tetragonal intermetallic Ru2CoAl3 (P4/nmm, tetragonal), Ru_Al^{0} (8-fold site), 24-atom cell / r2SCAN+rVV10 / D(E) averaged from about 0.4 eV below to about 0.4 eV above E_F: 0.488 states/eV per atom / spin polarization near the Fermi level: 1.17 % / largest local spin magnetic moment μ_spin: 1.323 μ_B
TaNb2MoCo12 (I4mm), neutral Mo-on-Co antisite (site 3 of 4), 32-atom cell / DFT-PBEsol / D(E) averaged from about 0.4 eV below to about 0.4 eV above E_F: 0.971 states/eV per atom